PbMg2P2 (space group P-4m2)
functional: vdW-DF-cx
mean atomic volume: 22 Å³ per atom